We ran transition-state theory on rev-vdW-DF2//r2SCAN+rVV10 on the reaction O-H* + ZnEt2 → O-ZnEt* + C2H6 (ZnEt2 = diethylzinc) at a full inhibitor layer of (dimethylamino)trimethylsilane (bound by SiMe3(NMe2) + H* → SiC3H9* + C2H7N; 2.5 per nm²), less one molecule per cell, on amorphous HfO2 with 6.7 OH per nm² (1.19 nm² cell, gas at 10 Pa) (remark: not checked against measurements; one patch of a glass that a learned potential made; with estimated vibrations) and found that its Arrhenius activation energy of the reaction from the adsorbed state at 250 °C is 0.30 eV, its log10[k(250 °C)/s⁻¹] for the adsorbed precursor state reacting is 10.3, its base-10 logarithm of the reverse rate coefficient in s⁻¹ at 250 °C is 0.0, its Ea,des of the gaseous product at 250 °C (Arrhenius) is 0.19 eV, its log10 of the desorption rate constant of the gaseous product in s⁻¹ at 250 °C is 12.7 and its lg of the reactive collision probability at the surface at 250 °C is -0.9. When the reaction [C6H6O3P]* + Ru(tmm)(CO)3 → [C6H6O3P]Ru(tmm)(CO)2* + CO (Ru(tmm)(CO)3 = tricarbonyl(trimethylenemethane)ruthenium) at a full inhibitor layer of phenylphosphonic acid (bound by PhPO3H2 + OH* → PC6H6O3* + H2O; 3.4 per nm²), less one molecule per cell, on amorphous SiO2 with 4.1×10¹⁴ OH/cm² (1.45 nm² cell) is calculated with rev-vdW-DF2//r2SCAN+rVV10 (remark: not checked against measurements; an unconfirmed saddle; one patch of a glass that a learned potential made; the slab has a lower form), the transition-state energy relative to the separated reactants is 1.02 eV and the surface reaction barrier starting from the adsorbed state is 1.76 eV. We ran transition-state theory on optB88-vdW//r2SCAN+rVV10 on the reaction [C4H9S]* + Mo(MeCp)(CO)2(NO) → MeCp* + [C4H9S]Mo(CO)2(NO) (Mo(MeCp)(CO)2(NO) = dicarbonyl(methylcyclopentadienyl)(nitrosyl)molybdenum) at a full inhibitor layer of butanethiol (bound by BuSH → C4H9S* + ½ H2; 6.1 per nm²) on clean (110) facet of W (1.48 nm² cell, gas at 10 Pa) (remark: not checked against measurements; a structure isn't fully relaxed; an inhibitor lifts off the surface, over an unknown barrier; from a constrained structure, not a true saddle; includes a rearrangement of the surface; other bonds change too; the final products' energy is unknown; the top may be a constrained point on the way into the layer; with estimated vibrations) and found that its common logarithm of the net per-site reaction rate in s⁻¹ at 150 °C, competition from other reactions ignored is -61.9, its common logarithm of the net per-site reaction rate in s⁻¹ at 250 °C, competition from other reactions ignored is -51.1 and its common logarithm of the net per-site reaction rate in s⁻¹ at 350 °C, competition from other reactions ignored is -43.7. We ran optB88-vdW//r2SCAN+rVV10 on MoO2Cl2 adsorbed on a full inhibitor layer of acetic acid (bound by AcOH → C2H3O2* + ½ H2; 5.6 per nm²), less one molecule per cell, on bare TiN(100) slab (1.78 nm² cell) (remark: not checked against measurements) and found that its molecular E_ads, negative for exothermic adsorption is -2.64 eV. When the reaction C3H8N* + H2O → NMe3 + OH* at a full inhibitor layer of trimethylamine (bound by NMe3 → C3H8N* + ½ H2; 3.2 per nm²) on clean (0001) facet of Ru (1.57 nm² cell, gas at 10 Pa) is calculated with transition-state theory on r2SCAN+rVV10 (remark: this method missed its lab check on layers' densities and losses; includes a rearrangement of the surface; the loss may only thin the layer), the common logarithm of the net per-site reaction rate in s⁻¹ at 150 °C, competition from other reactions ignored is -3.2, the common logarithm of the net per-site reaction rate in s⁻¹ at 250 °C, competition from other reactions ignored is -2.3, the common logarithm of the net per-site reaction rate in s⁻¹ at 350 °C, competition from other reactions ignored is -1.7 and the common logarithm of the net per-site reaction rate in s⁻¹ at 450 °C, competition from other reactions ignored is -1.2.